DFT results

Cs3PO4 [Cm] by DFT-PBEsol -> formation energy per atom -2.2 eV atom⁻¹; vs experiment: Cs3PO4 (Pnma): formation enthalpy = -1909 kJ/mol (298 K)